Computed values

Rb2PdF5 (P4/mmm, tetragonal) by HSE -> D(E) averaged from about 0.2 eV below to about 0.2 eV above EF 0.055 states/eV per atom, isotropic shear modulus μ (Hill approximation) 10.71 GPa, Hill Young's modulus EH 27.62 GPa, elastic stiffness c11 33.79 GPa, elastic stiffness c12 5.70 GPa, elastic stiffness c13 9.37 GPa
In2PSb (R3m) by LDA -> D(E) averaged from about 0.2 eV below to about 0.2 eV above EF 0.051 states/eV per atom, isotropic shear modulus μ (Hill approximation) 25.63 GPa, Hill Young's modulus EH 66.74 GPa, elastic stiffness c11 94.15 GPa, elastic stiffness c12 38.89 GPa, elastic stiffness c13 33.64 GPa
SrCuGe (P6_3/mmc, hexagonal), (11-20)-plane biaxial strain: +1.6% by r²SCAN -> D(E) averaged from about 0.2 eV below to about 0.2 eV above EF 0.671 states/eV per atom, strain energy per atom 3.375 meV atom⁻¹, ⟨σ∥⟩ (tension positive) 1.454 GPa
Heusler MnCo2Ti (Fm-3m, cubic), lattice parameters set to MnCo2Sn values by r²SCAN (remark: doubtful) -> D(E) averaged from about 0.2 eV below to about 0.2 eV above EF 0.330 states/eV per atom, mean Fermi velocity ⟨vF⟩ 4.520 10⁵ m/s, spin polarization around the Fermi energy 78.91 %, maximum site-projected spin moment 3.494 Bohr magnetons
RuCu5 (R32) by r²SCAN+SOC -> D(E) averaged from about 0.2 eV below to about 0.2 eV above EF 0.747 states/eV per atom
RuNi2Zn3 (P4/mmm) by r²SCAN -> D(E) averaged from about 0.2 eV below to about 0.2 eV above EF 0.780 states/eV per atom
Ag4Al (Immm, orthorhombic) by GGA-PBEsol -> D(E) averaged from about 0.2 eV below to about 0.2 eV above EF 0.245 states/eV per atom
TiNbGe4 (F222, orthorhombic) by GGA-PBEsol -> D(E) averaged from about 0.2 eV below to about 0.2 eV above EF 0.345 states/eV per atom, isotropic shear modulus μ (Hill approximation) 96.44 GPa, Hill Young's modulus EH 235.2 GPa, orientationally averaged unscreened plasma frequency 4.320 eV, mean ρ0 × λ over crystal directions 16.94 10⁻¹⁶ Ω m², Voigt-Reuss-Hill Poisson ratio ν_VRH 0.219
NiAu2 (I4/mmm, tetragonal) by BEEF-vdW (remark: doubtful: the average over energy may be far from the value at the Fermi level itself, and can even change the other way) -> D(E) averaged from about 0.2 eV below to about 0.2 eV above EF 0.907 states/eV per atom, mean Fermi velocity ⟨vF⟩ 3.291 10⁵ m/s
Sc2Zr2Cu (I4/mmm, tetragonal) by TM -> D(E) averaged from about 0.2 eV below to about 0.2 eV above EF 1.370 states/eV per atom
La2CdO2 (I4/mmm, tetragonal) by GGA-PBEsol -> D(E) averaged from about 0.2 eV below to about 0.2 eV above EF 0.646 states/eV per atom, isotropic shear modulus μ (Hill approximation) 24.53 GPa, Hill Young's modulus EH 64.15 GPa, elastic stiffness c11 112.0 GPa, elastic stiffness c12 40.51 GPa, elastic stiffness c13 39.32 GPa
In2NAs (P3m1, trigonal), (10-10)-plane biaxial strain: -1.5% by GGA-PBEsol -> D(E) averaged from about 0.2 eV below to about 0.2 eV above EF 0.181 states/eV per atom, mean Fermi velocity ⟨vF⟩ 3.725 10⁵ m/s, orientationally averaged unscreened plasma frequency 2.213 eV, mean ρ0 × λ over crystal directions 49.28 10⁻¹⁶ Ω m², strain energy per atom 3.714 meV atom⁻¹, ⟨σ∥⟩ (tension positive) -1.839 GPa
ReCoB2 (Amm2, orthorhombic) by HSEsol -> D(E) averaged from about 0.2 eV below to about 0.2 eV above EF 0.368 states/eV per atom, mean Fermi velocity ⟨vF⟩ 4.136 10⁵ m/s, isotropic shear modulus μ (Hill approximation) 165.4 GPa, Hill Young's modulus EH 432.0 GPa, Voigt-Reuss-Hill Poisson ratio ν_VRH 0.306, longitudinal sound velocity vl (polycrystalline) 6.808 km s⁻¹
AuInGa2 (P4/mmm, tetragonal) by WC -> D(E) averaged from about 0.2 eV below to about 0.2 eV above EF 0.403 states/eV per atom
HfSeTe (P3m1, trigonal) by vdW-DF-cx -> D(E) averaged from about 0.2 eV below to about 0.2 eV above EF 0.160 states/eV per atom, mean Fermi velocity ⟨vF⟩ 3.155 10⁵ m/s
Nb5Ni (Cmmm, orthorhombic), +2% biaxial strain in (001), no Poisson relaxation by HSE -> D(E) averaged from about 0.2 eV below to about 0.2 eV above EF 0.738 states/eV per atom, strain energy per atom 17.35 meV atom⁻¹, ⟨σ∥⟩ (tension positive) 7.877 GPa